Simulation summary

formula; space group; method; lattice constant a [Å]; lattice constant b [Å]; lattice constant c [Å]
In₂TiF₆; C2/m, No. 12; DFT-PBEsol; 6.669; 7.509; 6.750